First-principles data

We ran r²SCAN ΔSCF on r²SCAN+rVV10 geometries on a surface Al atom (bonded to 5 O; 2.4 Å below the adsorbate-free surface's top heavy atom) beside intact adsorbed HfCl4 on clean a-Al$_2$O$_3$ slab (θ = 0.90 nm⁻²) (remark: its lab check passed, but had no case like this; one small patch, and a learned potential made the glass; at best metastable, as a reacted form is lower) and found that its binding energy offset of the aluminum 2p3/2 photoemission peak from the substrate's own peak is 0.31 eV, its Al 2p3/2 initial-state shift vs. the substrate line is 0.22 eV and its Al 2p3/2 XPS shift due to final-state effects, measured from the substrate's own peak is 0.09 eV.